{"formula": "the gas-phase dissociative electron attachment e⁻ + AlCl(SH) → AlCl⁻ + SH", "xc": "B2GP-PLYP-D3(BJ)//ωB97X-D3(BJ)", "remark": "not checked against measurements", "thermochemical threshold energy at 0 K [eV]": 1.92}
{"formula": "the gas-phase dissociative electron attachment e⁻ + SO2F → SOF + O⁻", "xc": "CCSD(T)//ωB97X-D3(BJ)", "remark": "not checked against measurements", "thermochemical threshold energy at 0 K [eV]": 2.22}
{"formula": "the gas-phase ion-pair formation e⁻ + Zr(NMe2)(OH)2 → Zr(OH)2⁺ + NMe2⁻ + e⁻", "xc": "CCSD(T)//ωB97X-D3(BJ)", "remark": "not checked against measurements", "thermochemical threshold energy at 0 K [eV]": 9.81}
{"formula": "gas-phase dissociative electron attachment e⁻ + SiEtF → SiEt⁻ + F", "xc": "ωB97M-V//ωB97X-D3(BJ)", "remark": "not checked against measurements", "thermochemical threshold energy at 0 K [eV]": 5.61}
{"formula": "gas-phase dissociative ionization e⁻ + BF3(py) → BF3 + pyridine⁺ + 2 e⁻", "case": "py: pyridine", "xc": "PBE0-D3(BJ)//ωB97X-D3(BJ)", "remark": "not checked against measurements", "thermochemical threshold energy at 0 K [eV]": 9.96}
{"formula": "WF4 + O⁺ + 2e⁻ channel in the electron ionization of gas-phase WOF4", "xc": "B2GP-PLYP-D3(BJ)//ωB97X-D3(BJ)", "remark": "not checked against measurements", "thermochemical threshold energy at 0 K [eV]": 20.98}
{"formula": "SiCl2⁻ + AsH3 channel of dissociative attachment to SiCl2(AsH3) in the gas phase", "xc": "B2GP-PLYP-D3(BJ)//ωB97X-D3(BJ)", "remark": "not checked against measurements", "thermochemical threshold energy at 0 K [eV]": -0.91}
{"formula": "dissociative ionization of gaseous InF(NH2)2 by electron impact to give InF(NH2) + NH2⁺ + 2 e⁻", "xc": "PBE0-D3(BJ)//ωB97X-D3(BJ)", "remark": "not checked against measurements", "thermochemical threshold energy at 0 K [eV]": 13.92}